{"compound": "Mn2VGe (110) surface", "space_group": "Fm-3m", "method": "r²SCAN+rVV10", "surface energy per unit area [J/m2]": 1.76}
{"compound": "Ba3Al3N5", "space_group": "P-1", "method": "r²SCAN, harmonic", "softest optical mode frequency at the Γ point (r2SCAN, negative for an unstable mode) [1/cm]": 59, "r2SCAN wavenumber of the highest optical mode at Γ excluding the non-analytical term [1/cm]": 742, "lowest r2SCAN vibrational frequency among modes that double the unit cell (negative for an imaginary mode) [1/cm]": 40, "largest imaginary phonon frequency (r2SCAN, given as negative, 0 if none) [1/cm]": 0, "ω_max (r2SCAN) [1/cm]": 765, "mean vibrational frequency from the r²SCAN functional [1/cm]": 349}
{"compound": "MnFeB (001) surface", "space_group": "C2/m", "method": "r²SCAN", "surface energy per unit area [J/m2]": 2.33}
{"compound": "Hf2ZnAl3 (0001) surface", "space_group": "R-3m", "method": "r²SCAN", "surface energy per unit area [J/m2]": 1.93}
{"compound": "MgZnTe2", "space_group": "P-4m2", "system": "arsenic on the tellurium site", "method": "the study of a defect (r²SCAN+rVV10, against HSE06's band edges, with one trapped carrier's self-interaction removed)", "ΔH_f of the defect at E_F = E_VBM + E_g/2 in its most favorable growth limit [eV]": 0.42}
{"compound": "Sc4ZrN5 (010) surface", "space_group": "Immm", "method": "RPBE", "remark": "on (010), N next to Sc, H to N and Sc", "DFT-RPBE NH3 dissociation barrier starting from the gas-phase molecule [eV]": 0.29, "RPBE activation energy for NH3* dissociation [eV]": 0.68, "RPBE transition-state energy for NH3 dissociation [eV]": 0.291}
{"compound": "pyrochlore terbium stannate", "method": "HSE", "remark": "4f levels left out", "calculated E_gap [eV]": 4.54}
{"compound": "Zr6C2O", "space_group": "Pnnm", "system": "(103) surface", "method": "r²SCAN", "work function [eV]": 3.11}
{"compound": "SrLa2Se4", "space_group": "I-42d", "system": "(321) surface", "method": "r²SCAN+rVV10", "surface energy per unit area [J/m2]": 0.80}
{"compound": "Cd31FeO16Te16", "space_group": "C2", "method": "r²SCAN", "density [g cm⁻³]": 6.42, "decomposition energy (negative if stable) [meV atom⁻¹]": 138, "energy of cohesion [eV atom⁻¹]": 2.65}
{"compound": "K2Cu2ThSe4", "space_group": "C2/m", "method": "r²SCAN", "density [g cm⁻³]": 5.37, "decomposition energy (negative if stable) [meV atom⁻¹]": 3, "energy of cohesion [eV atom⁻¹]": 4.15}
{"compound": "CuMgInTe3", "space_group": "P-4", "system": "(001) surface", "method": "r²SCAN", "surface energy per unit area [J/m2]": 0.52}